Computed values

Calculations on orthorhombic Ca$_3$Ru [Cmcm] with r2SCAN+rVV10 yield a cell volume per atom of 29.1 Å³ per atom.
With HSE06, we obtain for monoclinic KCrHfS$_4$ [Pm] a calculated minimum direct energy gap of 2.24 eV and a calculated band-gap energy (incl. SOC) of 2.20 eV.
Calculations on ScMg2Ir2 [Cmmm] with r²SCAN yield an optical dielectric constant (real part, 633 nm) of -6.9 and an imaginary part of the dielectric constant at a wavelength of 633 nm of 20.
With r²SCAN, we obtain for tetragonal ScHf$_2$Si$_2$ [P4/mbm] a shear modulus G of 92.0 GPa, a modulus of elasticity in tension of 224 GPa, a Poisson's ratio (μ) of 0.22, a density of 8.36 g/cm^3, an incompressibility K of 132 GPa and a universal elastic anisotropy index of 0.33.
With HSE06, we obtain for KLiAg2Cl6 [P1] a calculated minimum direct energy gap of 0.25 eV, a calculated band-gap energy (incl. SOC) of 0.07 eV and a calculated SOC-corrected minimum direct gap of 0.25 eV.
With r2SCAN+rVV10, we obtain for triclinic C$_{16}$H$_{24}$Mn$_2$N$_2$O$_{10}$ [P$\bar{1}$] a 2p orbital population per C atom (occupied states) of 2.5, a C 2p-band center vs. VBM (occupied states) of -6.82 eV, a 2p orbital population per O atom (occupied states) of 4.7 and an O 2p-band center vs. VBM (occupied states) of -5.10 eV.
With r²SCAN, we obtain for Er5Ru2O12 [C2/m] a formation enthalpy of -3.07 eV atom⁻¹.
Calculations on triclinic LaNiCu$_2$ [P$\bar{1}$] with r²SCAN yield a bulk modulus B$_0$ of 92 GPa.
With r²SCAN, we obtain for Heusler TmAu2In [Fm-3m] a density of electronic states at ε$_F$ of 0.39 per eV per atom.
With r2SCAN+U+rVV10, we obtain for TlFeBr4 [I41/amd] an n-type DOS effective mass of 5.3 m_e, a CB effective density of states at 300 K of 3.1e+20 cm⁻³, a CB1–CB2 separation within the CBM spin channel of 0.00 eV, a hole effective mass of 3.6 m_e, a hole DOS mass m$_{dh}$ of 8.3 m_e and an effective valence band density of states (300 K) of 6e+20 cm⁻³.
Calculations on monoclinic PbCdInBr$_5$ [C2/c] with r2SCAN+rVV10 yield a 6s orbital population per Pb atom (occupied states) of 2.0, a Pb 6s-band center vs. VBM (occupied states) of -6.59 eV, a 6p orbital population per Pb atom (occupied states) of 1.4, a 4d orbital population per Cd atom (occupied states) of 10, a Cd 4d-band center vs. VBM (occupied states) of -7.80 eV and a 5s orbital population per In atom (occupied states) of 2.0.
Calculations on tetragonal CaCu$_9$Sn$_4$ [I4/mcm] with r²SCAN yield an average atomic basin volume of calcium from Bader analysis of 15.3 Å^3, an average atomic basin volume of copper from Bader analysis of 14.1 Å^3 and an average atomic basin volume of tin from Bader analysis of 21.3 Å^3.
With r²SCAN, we obtain for rhombohedral Li$_3$PdF$_6$ [R$\bar{3}$] a formation energy relative to the convex hull of 55 meV/atom, a cohesion energy of 3.87 eV atom⁻¹ and a density of 3.60 g/cm^3.
Calculations on Y12Ni6Ga [Im-3] with r²SCAN yield a cell volume per atom of 23.8 Å³ per atom.
With r²SCAN, we obtain for Hf3Ti4Sn2 [C2/m] a principal component of the electric field gradient at the tin site of 3.88 ×10²¹ V/m² and an EFG asymmetry parameter η at the Sn site of 0.09.
With r2SCAN+U, we obtain for cubic Ba$_2$ScPuO$_6$ [Fm$\bar{3}$m] a cell volume per atom of 15.2 Å³ per atom.
With r²SCAN, we obtain for monoclinic Ni$_6$Cu$_3$Al [P2$_1$/m] a formation enthalpy of -0.10 eV atom⁻¹.
Calculations on hexagonal KCr$_3$Se$_3$ [P6$_3$/m] with r2SCAN shifted to the HSE06 gap yield a calculated absorption onset energy minus bandgap of 0.00 eV, a direct absorption onset at α = 10 μm⁻¹ of 1.80 eV, an α at 589 nm (direct transitions only) of 15 per μm and a photovoltaic efficiency limit of a 0.5 μm film from direct optical transitions of 29.6 %.
Calculations on cubic TiNiPtGa [F$\bar{4}$3m] with r²SCAN yield an average atomic basin volume of titanium from Bader analysis of 9.2 Å^3, an average atomic basin volume of nickel from Bader analysis of 13.2 Å^3, an average atomic basin volume of platinum from Bader analysis of 20.9 Å^3 and an average atomic basin volume of gallium from Bader analysis of 12.4 Å^3.
With r2SCAN+U, we obtain for trigonal NaMnNpBr$_6$ [P$\bar{3}$1c] a formation enthalpy of -1.67 eV atom⁻¹.
With r²SCAN, we obtain for orthorhombic KTaP$_2$O$_6$(P$_2$O$_7$) [P2$_1$2$_1$2$_1$] a C$_{44}$ of 17.2 GPa, a C$_{55}$ of 51.5 GPa and a C$_{66}$ of 45.2 GPa.
With r²SCAN, we obtain for tetragonal Zr$_2$AgZn [P4/mmm] a principal component of the electric field gradient at the zirconium site of -0.12 ×10²¹ V/m², an EFG asymmetry parameter η at the Zr site of 0.00, a magnitude of the Zr quadrupole coupling constant of 0.522 MHz, a highest Zr NQR frequency of 0.157 MHz, a principal component of the electric field gradient at the silver site of -4.19 ×10²¹ V/m² and an EFG asymmetry parameter η at the Ag site of 0.00.
With r2SCAN+rVV10, we obtain for monoclinic RaTeSe$_2$ [Pm] an imaginary part of the dielectric constant due to interband transitions at 0.5 eV of 40, an imaginary part of the dielectric constant due to interband transitions at 0.75 eV of 29, an imaginary part of the dielectric constant due to interband transitions at 1 eV of 17, an imaginary part of the dielectric constant due to interband transitions at 1.25 eV of 11, an imaginary part of the dielectric constant due to interband transitions at 1.5 eV of 10 and an imaginary part of the dielectric constant due to interband transitions at 2 eV of 5.3.
With r2SCAN+rVV10, we obtain for tetragonal Hg$_2$GeSe$_4$ [I$\bar{4}$] a shortest Ge–Se bond length of 2.38 Å and a shortest Hg–Se bond length of 2.67 Å.
Calculations on monoclinic LiPb$_2$YSe$_4$ [P2/m] with r2SCAN shifted to the HSE06 gap+SOC yield a calculated absorption onset energy minus bandgap of 0.25 eV, a direct absorption onset at α = 10 μm⁻¹ of 2.57 eV, an α at 589 nm (direct transitions only) of 5.4 per μm and a photovoltaic efficiency limit of a 0.5 μm film from direct optical transitions of 23.6 %.
Calculations on tetragonal CrNiRh$_2$ [I4/mmm] with r²SCAN yield a total magnetic moment per atom of 0.00 μ_B/atom.
Calculations on tetragonal Mg$_8$Pt [I4/mmm] with r²SCAN yield an average Bader charge of Pt of -5.55 e.
With r²SCAN, we obtain for orthorhombic Y$_3$Mg$_3$Zn$_8$ [Immm] a bulk modulus B$_0$ of 69 GPa.
With r2SCAN+U+rVV10, we obtain for monoclinic CsTlFeBr$_4$ [P2$_1$/m] an average atomic basin volume of cesium from Bader analysis of 39.2 Å^3, an average atomic basin volume of thallium from Bader analysis of 31.6 Å^3, an average atomic basin volume of iron from Bader analysis of 13.8 Å^3 and an average atomic basin volume of bromine from Bader analysis of 39.1 Å^3.
With r²SCAN, we obtain for orthorhombic MgPd$_2$ [Pnma] a worst-axis ρ$_{0λ}$ of 30.0 ×10⁻¹⁶ Ω m².
With r2SCAN+U, we obtain for FeSnF4 [P-1] a formation energy relative to the convex hull of 19 meV/atom, a density of 4.98 g/cm^3 and a spin-orbit-corrected formation energy per atom of -2.454 eV atom⁻¹.
With r2SCAN+rVV10, we obtain for hexagonal Rb$_3$As [P6$_3$/mmc] a C$_{11}$ of 23.6 GPa, a C$_{12}$ of 12.3 GPa, a C$_{13}$ of 4.5 GPa, a C$_{33}$ of 30.4 GPa and a C$_{44}$ of 4.1 GPa.